Simulation summary

PET-OMAD-S (machine-learned potential) run on Ge4Si in C2/m finished: ΔEf = 0.01 eV/atom